Calculated properties

AlCa2Si (space group Amm2, No. 38) / PET-OMat-S (machine-learned potential) / heat of formation -0.4 eV per atom
BaYIn2 (space group P4/mmm) / PET-OMat-S (machine-learned potential) / heat of formation -0.4 eV per atom
Hf5O2TiZr2 (space group I4/mmm, No. 139) / AM05 (remark: doubtful: it includes the strain energy of another functional's geometry) / heat of formation -1.1 eV per atom
Ca2ClCs2F3H2 (space group Fmmm, No. 69) / PET-MAD-S 1.6 (machine-learned potential) / heat of formation -2.5 eV per atom
La8S3Sb5 (space group R-3m, No. 166) / MACE-MPA-0 (machine-learned potential) / heat of formation -1.6 eV per atom
vanadium digermanide (space group P6222, No. 180) / DFT (r2SCAN) / heat of formation -0.1 eV per atom
AuHfPd2 (space group P4/mmm, No. 123) / TM (remark: doubtful: it includes the strain energy of another functional's geometry) / heat of formation -0.6 eV per atom
PbTe2 (space group I4/mcm, No. 140) / DFT (r2SCAN) / heat of formation -0.3 eV per atom
Sc2SnS4 (space group P4/mmm) / DFT (r2SCAN) / heat of formation -1.4 eV per atom
plumboselite (O5Pb3Se) / rVV10 / heat of formation -1.2 eV per atom
GeSi2Ti2V (space group Cmmm, No. 65) / DFT (PBEsol) / heat of formation -0.5 eV per atom
AsCo2Te2 (space group P63/mmc, No. 194), free-standing 2D crystal, 1-layer-thick film / r2SCAN+D3(BJ) / heat of formation -0.1 eV per atom
Ca4Ir4LaY3Zn4 (space group C2, No. 5) / optB88-vdW (remark: doubtful: it includes the strain energy of another functional's geometry) / heat of formation -0.6 eV per atom
Hf3ScTe8 (space group C2/m, No. 12) / r2SCAN+D3(BJ) / heat of formation -1.0 eV per atom
Al4CoPtRh (space group C2/m, No. 12) / DFT (r2SCAN) / heat of formation -0.8 eV per atom
GeMn8Os2Si (space group C2/m, No. 12) / r2SCAN+rVV10 (remark: doubtful: it includes the strain energy of another functional's geometry) / heat of formation 0.0 eV per atom
Fe6Ge4Zr (space group R-3m, No. 166) / DFT (PBEsol) (remark: not the ground state) / heat of formation -0.3 eV per atom
InIr2Zr (space group I4/mmm, No. 139) / hybrid DFT (HSE06) (remark: doubtful: it includes the strain energy of another functional's geometry) / heat of formation -0.8 eV per atom
Ni3AuSb8 (space group R-3) / hybrid DFT (HSE06) (remark: doubtful: it includes the strain energy of another functional's geometry) / heat of formation -0.2 eV per atom
Au11BaZn (space group C2/m, No. 12) / r2SCAN+SOC (remark: doubtful: it includes the strain energy of another functional's geometry) / heat of formation -0.3 eV per atom
InLaSe3 (space group P21/m, No. 11) / OFR2 (remark: doubtful: it includes the strain energy of another functional's geometry) / heat of formation -1.3 eV per atom
AlIn5Ni10 (space group Immm, No. 71) / DFT (PBEsol) / heat of formation -0.2 eV per atom
Ag4Al3 (space group R3, No. 146) / hybrid DFT (HSE06) / heat of formation 0.0 eV per atom
Ge2S3Se, free-standing 2D crystal / r2SCAN+rVV10 (remark: doubtful: it includes the strain energy of another functional's geometry) / heat of formation -0.2 eV per atom